## Ba2CoSi3 [Fddd]
DFT-PBE results
V/N: 25 Å^3/atom

## KFeF₃ [P4/mmm, No. 123]
optB88-vdW results
magnetic moment: 0.0 μB/atom

## Be3InPBi2 [P-6m2]
DFT-r2SCAN results
density of states within about 0.2 eV of the Fermi energy: 0.341 states/eV per atom

## Cu
DFT-PBEsol results
c44: 92.64 GPa
ν (Hill average): 0.341
polycrystalline longitudinal sound velocity: 5.130 km/s
transverse sound velocity vt of the polycrystalline aggregate: 2.522 km/s
θD^el: 375.2 K
experiment: C44 = 75.6 GPa (cubic, single crystal), Poisson's ratio = 0.34 (fcc, 298 K), longitudinal speed of sound = 5010 m/s (298 K, rolled), transverse speed of sound = 2.26 km/s (293 K, isotropic solid), Debye temperature = 315 K (fcc)

## HfSnGe₂O₈ [Cmmm, No. 65]
DFT-PBEsol results
remark: without LO-TO splitting
highest Γ-point phonon frequency: 796 cm-1

## WTi2 [I4/mmm], -1.5% biaxial strain in the (001) plane
DFT-PBEsol results
density of states within about 0.2 eV of the Fermi energy: 1.650 states/eV per atom
avg. Fermi velocity vF: 2.845 10⁵ m/s
E_strained − E_unstrained: 5.149 meV/atom
⟨σ∥⟩ (tension positive): -3.510 GPa

## Mo₂RhCoAl₄ [R3̄m, No. 166], under 12 GPa pressure
DFT-PBE results
a-axis lattice constant: 4.219 Å
cell length c: 20.63 Å
calculated density: 7.233 g cm⁻³
average nearest-neighbor distance: 2.553 Å

## HNiS2 [Cmcm]
DFT-PBE results
density of states within about 0.2 eV of the Fermi energy: 0.300 states/eV per atom

## SrGaGeH [P3m1, No. 156]
PET-OMat-S+D3(BJ) (machine-learned potential) results
remark: without LO-TO splitting
highest Γ-point phonon frequency: 1157 cm-1

## Pb₃HfZr₂O₉ [P4/mmm, No. 123]
DFT-PBEsol results
remark: doubtful
harmonic average of the effective mass of holes over crystal directions: 1.635 m_e

## Bi₂InSbS₆, sheet
PBEsol+D3(BJ) results
remark: doubtful
IP: 6.2 eV

## Sn₂CGe [P3m1, No. 156], +1% [0001] uniaxial strain
DFT-PBE results
a-axis lattice constant: 3.944 Å
cell length c: 6.780 Å
calculated density: 5.854 g cm⁻³
average nearest-neighbor distance: 2.355 Å
shortest Ge nearest-neighbour distance: 2.577 Å
longest center-to-vertex distance in the Ge coordination polyhedron: 2.709 Å